Computed values

* In0.1875Al0.375Ga0.4375N/GaN on GaN(10−10): HSE06 with spin–orbit coupling electron barrier from the first layer into the second 0.103 eV, calculated first layer's gap 3.22 eV, calculated second layer's gap 3.22 eV
* Ga₀.₁₂₅In₀.₈₇₅As/In₀.₃₁₂₅Ga₀.₆₈₇₅As₀.₇₅Sb₀.₂₅ heterojunction on a (001) InP substrate: HSE06 with spin–orbit coupling electron barrier from the first layer into the second 0.286 eV, hole barrier from the first layer into the second -0.160 eV, calculated first layer's gap 0.369 eV, calculated second layer's gap 0.495 eV
* Ga₀.₆₈₇₅Al₀.₃₁₂₅N/GaN heterojunction on a (101̄0) GaN substrate: HSE06 with spin–orbit coupling electron barrier from the first layer into the second -0.300 eV, calculated first layer's gap 3.69 eV, calculated second layer's gap 3.22 eV
* Ge₀.₇₈₁₂₅Si₀.₂₁₈₇₅/Ge heterojunction on a (001) Ge substrate: HSE06 with spin–orbit coupling electron barrier from the first layer into the second 0.0388 eV, hole barrier from the first layer into the second -0.136 eV, calculated first layer's gap 0.813 eV, calculated second layer's gap 0.716 eV
* GaP₀.₇₅As₀.₂₅/Al₀.₆₈₇₅In₀.₃₁₂₅P heterojunction on a (001) AlP₀.₇₅Sb₀.₂₅ substrate: HSE06 with spin–orbit coupling electron barrier from the first layer into the second -0.161 eV, hole barrier from the first layer into the second 0.587 eV, calculated first layer's gap 1.68 eV, calculated second layer's gap 2.11 eV
* Cd₀.₆₂₅Zn₀.₃₇₅Se/Zn₀.₅₆₂₅Cd₀.₄₃₇₅S₀.₂₅Se₀.₅₆₂₅Te₀.₁₈₇₅ heterojunction on a (001) InP substrate: HSE06 with spin–orbit coupling electron barrier from the first layer into the second 0.205 eV, hole barrier from the first layer into the second -0.215 eV, calculated first layer's gap 1.62 eV, calculated second layer's gap 1.61 eV
* In₀.₀₆₂₅Al₀.₉₃₇₅As₀.₇₅Sb₀.₂₅/In₀.₄₃₇₅Al₀.₅₆₂₅As₀.₈₇₅Sb₀.₁₂₅ heterojunction on a (001) InP substrate: HSE06 with spin–orbit coupling electron barrier from the first layer into the second -0.188 eV, hole barrier from the first layer into the second -0.0291 eV, calculated first layer's gap 1.54 eV, calculated second layer's gap 1.33 eV
* CdTe/MgTe heterojunction on a (001) MgTe substrate: HSE06 with spin–orbit coupling electron barrier from the first layer into the second 1.01 eV, hole barrier from the first layer into the second 0.731 eV, calculated first layer's gap 1.26 eV, calculated second layer's gap 3.00 eV
* GaN/Ga₀.₅₆₂₅Al₀.₄₃₇₅N heterojunction on a (101̄0) GaN substrate: HSE06 with spin–orbit coupling electron barrier from the first layer into the second 0.424 eV, calculated first layer's gap 3.22 eV, calculated second layer's gap 3.91 eV
* In₀.₁₈₇₅Al₀.₀₆₂₅Ga₀.₇₅As/Al₀.₁₂₅Ga₀.₈₇₅As₀.₅₆₂₅Sb₀.₄₃₇₅ heterojunction on a (001) GaAs substrate: HSE06 with spin–orbit coupling electron barrier from the first layer into the second 0.370 eV, hole barrier from the first layer into the second -0.487 eV, calculated first layer's gap 1.12 eV, calculated second layer's gap 1.00 eV
* Si/Ge0.375Si0.625 heterojunction on a (110) Ge0.375Si0.625 substrate: HSE06 with spin–orbit coupling electron barrier from the first layer into the second 0.217 eV, hole barrier from the first layer into the second -0.217 eV, calculated first layer's gap 1.01 eV, calculated second layer's gap 1.01 eV
* InAs/AlSb0.8125As0.1875 heterojunction on a (001) AlSb0.8125As0.1875 substrate: HSE06 with spin–orbit coupling electron barrier from the first layer into the second 1.29 eV, hole barrier from the first layer into the second -0.104 eV, calculated first layer's gap 0.307 eV, calculated second layer's gap 1.49 eV